Computed values

## CaMnFeSi$_2$ (calcium manganese iron silicide) (space group I$\bar{4}$m2, No. 119), (100) slab, 7.7 Å film
r2SCAN results
WF: 3.97 eV

## MgTi$_4$InN$_2$ (magnesium titanium indium nitride) (space group P$\bar{6}$m2, No. 187), (11$\bar{2}$0) slab, 4.6 Å film
HSE06 results
WF: 3.53 eV